First-principles data

## NH$_2$/NH-terminated amorphous Si$_3$N$_4$ (4.3 NH$_2$/nm², 4.3 NH/nm²), full inhibitor layer of methanethiol (bound by MeSH + NH2* → CH3S* + NH3), 1.16 nm² surface unit cell, packing density 3.4 molecules/nm²
r²SCAN+rVV10 results
remark: one patch of a glass that a learned potential made; the slab has a lower form; this layer may not form
average length of the S–Si bonds anchoring the molecules to the surface: 2.16 Å
mean q$_B$ of the largest adsorbed fragment of each molecule: -0.71 e
supercell dipole moment change from the uninhibited surface, positive when the positive end points to the vacuum: -0.47 e Å